We ran DFT (PBEsol) on P substituting for Al at the Σ5 (310)[001] symmetric tilt grain boundary in L12 Al3Sc (one solute atom per 1.06 nm²) (remark: not checked against measurements) and found that its E_seg,min (from a substitutional site in bulk Al3Sc, negative if bound) is -1.00 eV.